{"compound": "amorphous In-Ga-Zn oxide (In:Ga:Zn = 1:3:2)", "system": "Ga atom (bonded to 4 O; 3.65 Å from the defect) at an O vacancy (charge 0; the missing O was bonded to 2 In and 2 Zn; nearest metals Zn at 1.4 Å, In at 1.8 Å, Zn at 2.3 Å, In at 3.1 Å and Zn at 3.2 Å)", "method": "HSE06 on r2SCAN geometries", "remark": "such values missed their lab check; a learned potential made the glass", "C_Q (e²qQ/h) of ⁷¹Ga [MHz]": -12.0}
{"compound": "amorphous Si3N4 with surface NH2 (4.3 nm⁻²) and NH (4.3 nm⁻²)", "system": "band of the antisymmetric N-H stretch of hydrogen-bonded NH2 bonded to Si (one mode per cell) at the reacting site before the step N-H* + Hf(NMe2)4 → N-Hf(NMe2)3* + HNMe2, simulation cell of 1.2 nm²", "method": "r2SCAN+rVV10", "remark": "such values missed their lab check in r2SCAN+rVV10; one small patch, and a learned potential made the glass", "vibrational frequency in the harmonic approximation [cm^-1]": 3643, "harmonic band position after H → D exchange [cm^-1]": 2690}
{"compound": "RhH2F4 + AlH3 → RhH3F3 + AlH2F (gas-phase ligand exchange)", "method": "ωB97X-D3(BJ)", "Al-F bond length in the second product (bond formed by the reaction) [Å]": 1.66, "MBO(Al–F) for the new bond in the second product": 1.08, "partial atomic charge of aluminum in the second product (Hirshfeld method) [e]": 0.61}
{"compound": "bare (111) facet of bixbyite-structured Y2O3", "system": "ligand transfer O* + SO2Cl2 → O-SO2Cl* + Cl*, which hands Cl to a top Y atom (originally bonded to 5 O), cell area 1.94 nm²", "method": "r2SCAN+rVV10", "remark": "not checked against measurements; the ligand ends on another atom", "minimum ΔE_rxn over the sites sampled (separated reactants → product) [eV]": -4.51}
{"compound": "bixbyite In2O3", "system": "N–H defect pair (N_{O}–H_{i}), net spin moment: 1 μB for charge +1, 0 μB for charge 0, metastable defect configuration for charge +1", "method": "r²SCAN", "remark": "one charge is never the lowest (negative U); the host also self-traps holes; such energies were too low in their lab check", "E_abs for hole photoemission to the valence band from q = +1 (vertical) [eV]": 0.99}
{"compound": "hexagonal GaN", "system": "Be–Sc defect pair (BeGa–ScGa), total magnetic moment 1 μB for q = 0 and 0 μB for q = -1", "method": "HSE", "remark": "from an extrapolated curve; such values missed their lab check", "ΔE_rel at q = 0, initial geometry q = -1 [eV]": 0.97, "mean number of phonons emitted (Huang–Rhys factor) on relaxing in charge state 0 from the charge -1 geometry": 26}
{"compound": "Cp overlayer on the (100) face of iridium", "system": "A = 1.19 nm²", "method": "rev-vdW-DF2", "work function for an areal density of 3.4 adsorbates per nm² [eV]": 3.69, "mean net charge per adsorbate from Bader analysis, coverage 3.4 per nm² [e]": -0.33}
{"compound": "ferroelectric orthorhombic HfO2", "system": "Si–vacancy defect pair (SiHf–VO), defect charge +1, S = 1/2, O position (4 × Hf, d_avg = 2.18 Å), ~C1 point symmetry", "method": "HSE", "remark": "the electron may be partly the host's own", "integrated spin density summed over all Hf sites [electrons]": 0.68, "integrated spin density summed over all O sites [electrons]": 0.32, "integrated spin density summed over all Si sites [electrons]": 0.00}
{"compound": "B adatom on bare NiAl(110)", "method": "RPBE", "remark": "not checked against measurements", "adsorption energy relative to the free atom (negative = bound) [eV]": -4.954}
{"compound": "amorphous ternary oxide containing indium and zinc in a mole ratio of 2 to 1", "system": "O atom (bonded to 2 In and 2 Zn; 3.53 Å from the defect) at interstitial H (charge +1; as a hydroxyl; nearest metals In at 2.6 Å, In at 2.6 Å, In at 2.7 Å, Zn at 2.8 Å and Zn at 2.9 Å)", "method": "HSE06 on r2SCAN geometries", "remark": "such values missed their lab check; a learned potential made the glass", "¹⁷O C_Q [MHz]": -2.70}
{"compound": "zinc-blende BAs", "system": "C–H defect pair (C_{As}–H_{i}), charge 0, C3v symmetry, local vibrational mode: the 6th highest of 9, mostly of atoms other than the defect's H and C, in a phonon gap", "method": "r²SCAN", "kinetic energy fraction of the mode localised on the largest contributor of the 3 B neighbours at 1.70 Å from the defect C": 0.29, "kinetic energy fraction of the mode localized on the 2nd largest contributor of the 3 B neighbors at 1.70 Å from the defect C": 0.29, "kinetic energy fraction of the mode localised on the 3rd largest contributor of the 3 B neighbours at 1.70 Å from the defect C": 0.29}
{"compound": "Al2O3 on Al0.25Ga0.75N(0001)", "system": "Al atom (bonded to 4 O at 1.79 to 1.94 Å and 1 Al at 2.46 Å; 1.5 Å from the defect's centre; 2.4 Å into the amorphous Al2O3 from the interface at the Ga face (0001) of Al0.25Ga0.75N) at an O vacancy (charge 0; 2.7 Å into the amorphous Al2O3 from the interface at the Ga face (0001) of Al0.25Ga0.75N) in a stack", "method": "HSE06 ΔSCF", "remark": "atoms' shifts narrowly missed their lab check; one small model of the interface; the glass has partly ordered; atoms move off their sites; the frozen core made Al's shifts 12% off in test molecules", "Al 2p chemical shift relative to the same atom in the absence of the defect [eV]": -0.73}
{"compound": "zinc-blende InP", "space_group": "F-43m", "system": "N on P's site next to a vacancy of P, charge +1, C1 symmetry, atom: the defect's N, with 4 In as neighbours", "method": "r²SCAN", "remark": "the structure may be metastable in r2SCAN", "largest eigenvalue of the on-site force-constant matrix (all other atoms held fixed) [eV/Å²]": 11.6, "on-site IFC (intermediate axis, other atoms fixed) [eV/Å²]": 8.84, "minimum principal value of the onsite force-constant tensor Φii (all other atoms clamped) [eV/Å²]": 7.67}
{"compound": "freestanding rutile-type TiO2 (P42/mnm) nanosheet with (001) faces and a thickness of 10 cation layers", "system": "p(2×2), 2 × (3 O → 2 N) per face per 84 Å² cell", "method": "r2SCAN+rVV10", "remark": "not checked against measurements", "interplanar spacing of cation planes 7 and 8, indexed from the surface with the higher vacuum energy level [Å]": 1.466, "interplanar spacing of cation planes 8 and 9, indexed from the surface with the higher vacuum energy level [Å]": 1.670, "interplanar spacing of cation planes 9 and 10, indexed from the surface with the higher vacuum energy level [Å]": 0.924}
{"compound": "gas-phase dissociative electron attachment e⁻ + Co(CO)2(NO)(SMe2) → Co(CO)2(NO)⁻ + Me2S", "method": "PBE0-D3(BJ)//ωB97X-D3(BJ)", "remark": "not checked against measurements", "0 K thermochemical limit for the reaction [eV]": -0.60}
{"compound": "gas-phase oxidative addition of CH3CH2I to Ir(Me-amd)(CO)2, giving Ir(Me-amd)(C2H5)I(CO)2", "system": "Me-amd: N,N'-dimethylacetamidinate", "method": "ωB97X-D3(BJ)", "remark": "the path may end in a higher isomer of the product", "298 K reaction entropy at 1 bar [J/(mol K)]": -190.9, "zero-point vibrational energy contribution to the heat of reaction [kJ mol⁻¹]": 5.9}
{"compound": "4H-SiC", "space_group": "P63mc", "system": "S on Si's site, 4H polytype, charge -1, spin 1/2, on the quasi-cubic site of Si, about Cs symmetry, nucleus: C with 4 Si at 1.88 to 1.90 Å, 5.39 Å from the atom with the most spin, mean of 2 alike", "method": "HSE", "A_iso(¹³C) [MHz]": 10.1, "¹³C anisotropic hyperfine parameter b (A∥ = a + 2b) [MHz]": 0.72, "atomic spin population (Voronoi partitioning) [electrons]": 0.008, "s-projected spin magnetization within the atom's PAW sphere [electrons]": 0.001, "p-orbital spin population in the atom's PAW sphere [electrons]": 0.003}
{"compound": "wurtzite AlN", "space_group": "P63mc", "system": "Hf on Al's site next to Li on Al's site, in its lowest form at each charge", "method": "DD-r2SCAN", "remark": "not checked against measurements", "charge-state +1 relaxation volume, Fermi level pinned to the valence band edge [Å3]": 11.1, "charge-state +1 relaxation volume, Fermi level pinned to the conduction band edge [Å3]": 18.1, "biaxial strain coefficient of the formation energy ((001) plane, tensile strain positive) in charge state +1, Fermi energy at the valence-band maximum [meV/%]": -235, "strain derivative of the defect formation energy for uniaxial stress along [100] (tensile strain positive), charge state +1, EF at the VBM, minimum over defect orientations [meV/%]": -85, "maximum strain derivative of the defect formation energy over orientations, uniaxial tension along [100], charge state +1, Fermi level at the VBM [meV/%]": -81}
{"compound": "the gas-phase ligand exchange MoCp2Cl2 + Al(CH3)3 → Mo(CH3)Cp2Cl + Al(CH3)2Cl", "method": "transition-state theory with Eckart tunneling on r2SCAN-D4//ωB97X-D3(BJ)", "remark": "not checked against measurements; spin-contaminated; a far lower saddle may exist; another path may be far faster", "log10(k∞/cm³ molecule⁻¹ s⁻¹) at 100 °C": -18.6, "log10(k∞/cm³ molecule⁻¹ s⁻¹) at 200 °C": -18.0, "log10(k∞/cm³ molecule⁻¹ s⁻¹) at 300 °C": -17.5, "log10(k∞/cm³ molecule⁻¹ s⁻¹) at 400 °C": -17.2}
{"compound": "polar orthorhombic (Pca21) Hf0.5Zr0.5O2 with Al on 6.25% of the cation sites, Ti on 3.12% of the cation sites and compensating vacancies on 1.56% of the O sites", "system": "stress-free, one quasi-random Zr15Hf14Al2TiO63 cell, uniform polarization reversal through the tetragonal structure", "method": "GGA-PBEsol", "remark": "not checked against measurements; the tetragonal structure is distorted", "ferroelectric switching barrier [meV per formula unit]": 54.5, "relative energy of the reversed state (initial state = 0, dopants not redistributed) [meV per formula unit]": 39.2, "Ps along c (ΔP/2) [μC/cm²]": 44.5}
{"compound": "Si2N2O", "space_group": "Cmc21", "system": "Ni on Si's site, net spin 3 μB at charge -1 and 2 μB at charge -2", "method": "DD-r2SCAN", "remark": "such values missed their lab check", "ΔE_rel at q = -1, initial geometry q = -2 [eV]": 0.97, "mean number of phonons emitted (Huang–Rhys factor) on relaxing in charge state -1 from the charge -2 geometry": 18, "effective phonon energy ħΩ in charge state -1, along the -1/-2 configuration coordinate [meV]": 45, "ΔE_rel at q = -2, initial geometry q = -1 [eV]": 0.95, "mean number of phonons emitted (Huang–Rhys factor) on relaxing in charge state -2 from the charge -1 geometry": 18, "effective phonon energy ħΩ in charge state -2, along the -1/-2 configuration coordinate [meV]": 44}
{"compound": "sapphire (Al2O3)", "system": "C–Cu defect pair (C_{O}–Cu_{i}), charge +1, spin 1, about C1 symmetry, nucleus: O with 4 Al at 1.85 to 2.15 Å and 1 Cu at 1.98 Å, 2.88 Å from the atom with the most spin", "method": "PBEsol on HSE06 geometries", "Fermi contact hyperfine coupling a_iso of ¹⁷O [MHz]": -17.4, "anisotropic part b of the ¹⁷O hyperfine interaction (A∥ = a_iso + 2b) [MHz]": -6.83, "¹⁷O quadrupolar coupling constant CQ [MHz]": 1.40, "atomic spin population (Voronoi partitioning) [electrons]": 0.076}
{"compound": "Cl diffusion along the Σ5 (310)[001] symmetric tilt grain boundary in fcc Cu", "method": "r²SCAN", "remark": "this method missed its lab check", "segregation energy from the Cu lattice interior, most stable bulk site as reference (negative = stable segregation) [eV]": -1.31}
{"compound": "Rh", "space_group": "Fm-3m", "system": "free-standing 1.21 nm thick (110) film, 9 atomic layers, with 9.8 F atoms/nm² adsorbed in an ordered layer on the top face", "method": "RPBE on rescaled r2SCAN geometries", "remark": "this method missed its lab check on elements' work functions", "work function Φ averaged over both faces [eV]": 5.68}
{"compound": "aqueous reaction GeF3-OSi(OH)3 + HCl (Ge–O cleavage, Ge silicate cluster model)", "system": "associative reaction path, 1 M etchant as a preformed complex, 3 added explicit waters", "method": "ωB97M-V/C-PCM//B3LYP-D4", "remark": "this method missed its lab check; no saddle was found, so a constrained structure stands in for it", "ΔG_TS1 relative to the sum of the isolated reactants (Ge–Cl bond making, T = 25 °C) [kJ mol⁻¹]": 23.2}
{"compound": "HfSiO4", "space_group": "I41/amd", "system": "interstitial Ti", "method": "DD-RSH-CAM", "nearest-neighbor Ti-O distance (charge state -3) [Å]": 2.03}
{"compound": "splitting of surface-bound N2H4 into 2 surface-bound NH2 fragments on molybdenum(110) with a pre-existing iodine coverage of 6.2 atoms per nm²", "system": "in-plane cell area 1.12 nm²", "method": "harmonic transition-state theory on r2SCAN+rVV10//rev-vdW-DF2", "remark": "the same calculation in rev-vdW-DF2 missed its lab check on clean surfaces' barriers; only an estimate, as no saddle converged", "log10(kf/s⁻¹) at 200 °C": 5.4, "log10(kf/s⁻¹) at 300 °C": 6.9, "log10(kf/s⁻¹) at 400 °C": 7.9, "log10(k_rev/s⁻¹) at 300 °C, per site at unit coverages": -16.1}
{"compound": "HfZrO4", "space_group": "Pc, no. 7", "system": "N–Ta defect pair (NO–TaHf), polar orthorhombic phase, Hf and Zr in alternate (001) planes, charge -1, spin 1/2, on the O site with 2 Hf and 2 Zr at a mean 2.19 Å, about C1 symmetry, nucleus: Zr with 6 O at 2.07 to 2.28 Å and 1 N at 2.09 Å, 3.42 Å from the atom with the most spin", "method": "r2SCAN on HSE06 geometries", "remark": "hardly checked against measurements for such a metal; the isotropic part lacks core polarization; in a test radical the isotropic part was over 25% off the all-electron value", "anisotropic component (A∥ − A_iso)/2 of the ⁹¹Zr hyperfine tensor [MHz]": 0.56}
{"compound": "intermediate complex in the gas-phase protolytic reaction between PtF6 and HBr forming PtBrF5 and HF", "system": "triplet, whose only reacting bonds are the old Pt-F and the new H-F", "method": "r2SCAN-D4//ωB97X-D3(BJ)", "remark": "not checked against measurements; strong spin-orbit coupling is left out", "ΔH(298 K) relative to separated reactants [kJ mol⁻¹]": -44.0}
{"compound": "a-GeS2", "system": "reaction Ge-S + H2 → Ge-H + H-S of one molecule with one Ge-S bond, breaking one 2.33 Å bond, chosen for its low saddle-point energy, between an attacked Ge with 4 S ligands and a leaving S linking 3 Ge at 76° and 81° to the bond", "method": "r2SCAN on r2SCAN+rVV10 geometries", "remark": "barely checked against measurements; a learned potential made the glass; probably about 0.2 eV too low, to judge by coupled cluster on molecules; a higher saddle may lie on the way", "relative TS energy ΔETS (w.r.t. the gas-phase reactant and guest-free glass) [eV]": 0.68, "energy barrier relative to the most stable pre-reaction complex at the bond [eV]": 0.63}
{"compound": "α-cristobalite SiO2(101) surface with 4.9 single silanol groups per nm²", "system": "band of the Si-O stretch of OH bonded to Si (mixed with the bend of OH bonded to Si; motion of the slab's own bonds; 8 modes per cell) at the reacting site after the step O-SiMe3* + AlCl3 → O-AlCl2* + SiMe3Cl (earlier: SiMe3(NMe2) binds at O-H and loses NMe2 as HNMe2), simulation cell of 1.6 nm²", "method": "GGA-PBEsol", "remark": "the product may have lower forms", "avg. bond length (stretching bonds) [Å]": 1.637}
{"compound": "polar orthorhombic (Pca21) ZrO2 with Ga on 6.25% of the cation sites and compensating vacancies on 1.56% of the O sites", "system": "clamped to the polar phase's (111) plane at +2% biaxial strain, in its own lowest orientation, one quasi-random Zr30Ga2O63 cell", "method": "HSE06 on r2SCAN+rVV10 geometries", "remark": "not checked against measurements", "top of the occupied states relative to that of the polar orthorhombic Pca2_1 film, anion-aligned [eV]": 0.00, "ΔE_CBM vs polar Pca21 film (anion alignment) [eV]": 0.00}